2H-germanium carbide, at 3 GPa / GFN1-xTB (tight binding) / computed band gap: 3.2 eV
moncheite (platinum ditelluride) / optB86b-vdW / lowest optical phonon at the zone centre (negative if imaginary): 102.5 cm⁻¹
RePtNiGa [F-43m, cubic] / MACE-MPA-0 (machine-learned potential) (remark: not the ground state) / energy of formation: 0.1 eV/atom
HfTiZr2O8 [P-1, triclinic], -3% biaxial strain in the (001) plane / GGA-PBEsol / energy relative to the unstrained cell: 25.17 meV/atom / mean in-plane stress, positive in tension: -11.24 GPa
SnGeSb4Te8, 2D sheet, +2% biaxial strain in its plane / GGA-PBEsol / ionization energy: 4.8 eV
CdZnGa4O8 [F-43m, cubic] / SevenNet-l3i5 (machine-learned potential) / shear modulus (Hill average): 57.25 GPa / Young's modulus (Hill average): 153.8 GPa / elastic constant C11: 207.4 GPa / elastic constant C12: 141.6 GPa / elastic constant C44: 82.92 GPa / Poisson's ratio (Hill average): 0.343
K2ZnF2Cl2 [I4/mmm, tetragonal] / PBE0@PBE / computed smallest direct gap: 6.931 eV
Lu4IrAuAg2 [R-3m], -2.4% uniaxial strain along [0001] / LDA / computed band gap: 0.0 eV
HfSi2O6 [C2, monoclinic] / SevenNet-l3i5 (machine-learned potential) / volume: 16 Å³/atom
La2FeScO6 [R-3, rhombohedral] / GGA-PBE (remark: not the ground state; doubtful) / mean electron mass: 1.88 m_e
WTaSe3Te [Imm2, orthorhombic] / GGA-PBE (remark: doubtful: it includes the strain energy of another functional's geometry) / energy of formation: -0.5 eV/atom
KInSe2 [I-42d], -1% biaxial strain in the (001) plane / GGA-PBE / lattice constant a: 7.495 Å / lattice constant c: 9.853 Å / density: 3.743 g/cm³ / mean distance to the nearest neighbour: 2.785 Å / shortest distance from K to its first shell of neighbours: 3.278 Å / longest distance from K to its first shell of neighbours: 3.278 Å